Crystal; Case; Method; Remark; ⁷¹Ga quadrupole coupling C_Q (eQV_zz/h) [MHz]
amorphous InGaZnO₄ with a low mass density of 4.75 g cm⁻³; "Ga atom (bonded to 4 O; 3.03 Å from the defect) at interstitial H (charge -1; as a hydroxyl; nearest metals Ga at 2.4 Å, In at 2.5 Å, In at 2.6 Å, In at 2.8 Å and Ga at 3.0 Å)"; LAK on r2SCAN geometries; "such values missed their lab check; a learned potential made the glass; it may ionize in a larger cell; metals trap two of the electrons, and in HSE06 such forms are almost never as stable as charge +1; the sign means little, as η is near 1"; -21.4